{"formula": "Rb2LiMnH6", "sg": "#164", "xc": "DFT (PBEsol)", "ρ_calc [g/cm³]": 2.763, "mean NN distance [angstrom]": 1.948, "lattice parameter a [angstrom]": 5.835, "lattice constant c [angstrom]": 4.869, "average distance from the Rb site to its 18 nearest neighbors [angstrom]": 3.236}
{"formula": "MnFe11Ir4", "sg": "#221", "case": "+1.6% biaxial strain parallel to (001)", "xc": "DFT (r2SCAN)", "ρ_calc [g/cm³]": 11.46, "mean NN distance [angstrom]": 2.553, "smallest first-neighbour distance of iridium [angstrom]": 2.539, "maximum first-shell bond length around iridium [angstrom]": 2.582, "(001) out-of-plane strain [%]": -1.884}
{"formula": "HfPtCuIn", "sg": "#131", "xc": "DFT (r2SCAN)", "ρ_calc [g/cm³]": 13.30, "mean NN distance [angstrom]": 2.824}
{"formula": "CoIn2Ni9", "sg": "P4/mmm", "xc": "DFT (PBEsol)", "ρ_calc [g/cm³]": 9.585, "mean NN distance [angstrom]": 2.492, "lattice parameter a [angstrom]": 3.618, "lattice constant c [angstrom]": 10.81, "average distance from the In site to its 12 nearest neighbors [angstrom]": 2.599}
{"formula": "Rh4AuPb3", "sg": "#123", "xc": "DFT (r2SCAN)", "ρ_calc [g/cm³]": 14.33, "mean NN distance [angstrom]": 2.854, "lattice parameter a [angstrom]": 4.487, "lattice constant c [angstrom]": 7.079, "average distance from the Pb site to its 8 nearest neighbors [angstrom]": 2.860}
{"formula": "ErMoN2", "sg": "#166", "xc": "DFT (PBEsol)", "remark": "not the ground state", "ρ_calc [g/cm³]": 10.74, "mean NN distance [angstrom]": 2.204, "lattice parameter a [angstrom]": 3.159, "lattice constant c [angstrom]": 15.63, "average distance from the Er site to its 12 nearest neighbors [angstrom]": 2.741}
{"formula": "PtZr2Se3Te2S", "sg": "Cm", "xc": "r2SCAN+D3(BJ)", "ρ_calc [g/cm³]": 6.232, "mean NN distance [angstrom]": 2.594, "lattice parameter a [angstrom]": 14.50, "unit-cell edge length b [angstrom]": 3.795, "lattice constant c [angstrom]": 9.327, "lattice parameter β (conventional cell) [degrees]": 110.6}
{"formula": "CrAg3", "sg": "#139", "xc": "DFT (PBEsol)", "ρ_calc [g/cm³]": 9.537, "mean NN distance [angstrom]": 2.838, "lattice parameter a [angstrom]": 4.043, "lattice constant c [angstrom]": 16.01, "average distance from the Ag site to its 12 nearest neighbors [angstrom]": 2.849}
{"formula": "TaWCu2Rh2", "sg": "#44", "xc": "DFT (r2SCAN)", "ρ_calc [g/cm³]": 13.78, "mean NN distance [angstrom]": 2.540, "lattice parameter a [angstrom]": 4.704, "unit-cell edge length b [angstrom]": 5.158, "lattice constant c [angstrom]": 6.928, "average distance from the Ta site to its 16 nearest neighbors [angstrom]": 2.919}
{"formula": "FeNb2S6", "sg": "#9", "xc": "r2SCAN+D3(BJ)", "ρ_calc [g/cm³]": 4.356, "mean NN distance [angstrom]": 2.364, "lattice parameter a [angstrom]": 12.22, "unit-cell edge length b [angstrom]": 9.701, "lattice constant c [angstrom]": 5.663, "lattice parameter β (conventional cell) [degrees]": 99.71}
{"formula": "Hf2CTe", "sg": "#194", "xc": "DFT (r2SCAN)", "ρ_calc [g/cm³]": 11.79, "mean NN distance [angstrom]": 2.481, "lattice parameter a [angstrom]": 3.515, "lattice constant c [angstrom]": 13.07, "average distance from the Te site to its 6 nearest neighbors [angstrom]": 2.939}
{"formula": "Au2CuAs", "sg": "#123", "xc": "DFT (r2SCAN)", "ρ_calc [g/cm³]": 13.20, "mean NN distance [angstrom]": 2.725, "lattice parameter a [angstrom]": 2.798, "lattice constant c [angstrom]": 8.558, "average distance from the As site to its 14 nearest neighbors [angstrom]": 3.160}